Within DFT (r2SCAN), the Ti_Ru + O_i defect complex in Ru (#194) (cell with 96 lattice sites, defect–defect distance 2.74 Å, 3 bridging host atoms, O 4-fold coordinated to Ru) (remark: not checked against measurements; may not be converged with the k-mesh) is found to have a pair binding energy (positive when binding is favorable) of 0.050 eV.
A pair of boron and hydrogen interstitials in Mo (#229) (supercell: 108 sites, separation: 1.91 Å, shared host neighbors: 3, Mo neighbors: 6 for B, 4 for H) was studied in PBEsol on rescaled r²SCAN geometries (remark: not checked against measurements), where its pair binding energy (positive when binding is favorable) equals -0.115 eV.